First-principles data

We ran DFT (LDA) on Sr2AsCl [R-3m] (remark: without LO-TO splitting) and found that its ω_max(Γ) is 169 1/cm.
We ran AM05 on Sr2MgSb2 [Cmc21, no. 36] (-1.6% uniaxial strain along [001]) and found that its E(ε) − E(0) is 0.638 meV atom⁻¹ and its σ_uniaxial (tensile > 0) is -0.348 GPa.
We ran r2SCAN+rVV10 on TlCoF6 [R-3, no. 148] (remark: doubtful: the run may have ended in a false, metastable or unconverged electronic or spin state) and found that its calculated electronic band gap is 0.00 eV.
When BeZn2PbTe4 [P-42m, no. 111] is calculated with DFT-PBEsol, the formation enthalpy is -0.19 eV atom⁻¹.
When GeSi7 [Pmm2, no. 25] (+3% uniaxial strain along [001], other dimensions held) is calculated with M06-2X, the calculated electronic band gap is 2.95 eV.
We ran DFT-PBEsol on Cu3Si [Pm-3m, no. 221] (on the lattice of Ni3Si) and found that its electronic density of states near the Fermi level (within about 0.2 eV) is 0.250 states/eV per atom, its average vF is 10.21 10⁵ m/s, its free-carrier plasma energy averaged over all directions is 8.398 eV and its direction-averaged ρλ is 7.491 10⁻¹⁶ Ω m².
When Cd2HgZnSe4 [Cm, no. 8] is calculated with DFT-HSE06, the calculated electronic band gap is 1.10 eV.
We ran DFT (LDA) on Rb2HgGeSe4 [I-42m, no. 121] (-0.5% biaxial strain in the (100) plane) and found that its calculated electronic band gap is 1.48 eV.
When Cd4Zn3S6Se [R3m, no. 160] (at 1 GPa) is calculated with DFT-PBEsol, the lowest Γ-point phonon frequency excluding acoustic modes (imaginary reported as negative) is 23.83 1/cm.
When CsNa2BiF6 [R3, no. 146] is calculated with r2SCAN+rVV10, the formation enthalpy is -2.86 eV atom⁻¹.
We ran DFT-PBEsol on Zn3As2O8 [P-1, no. 2] and found that its bulk modulus is 75 GPa.
When Ta5NbN6 [P-62m, no. 189] is calculated with DFT-HSE06, the electronic density of states near the Fermi level (within about 0.4 eV) is 0.124 states/eV per atom and the NbN–TaN mixing energy (P63/mmc endmembers as reference) is -3.525 meV atom⁻¹.